1. NaLiPdF6 (P312): r2SCAN lowest Γ-point phonon frequency excluding acoustic modes (imaginary reported as negative) 116.2 cm^-1, relative permittivity εr (electronic contribution, averaged over directions) 2.407, n_avg (long-wavelength limit, mean over directions) 1.551, refractive index difference ne − no -0.087
2. Ba2Ag8ZnHg (P-6m2): HSE06 lowest Γ-point phonon frequency excluding acoustic modes (imaginary reported as negative) 43.03 cm^-1